According to r2SCAN+rVV10, HgTaS2 (space group No. 194) has a mass density of 8.63 g/cm3, an energy relative to the most stable decomposition products of 34 meV atom⁻¹, an E_coh per atom of 4.70 eV/atom and a total DOS at the Fermi energy of 0.47 per eV per atom.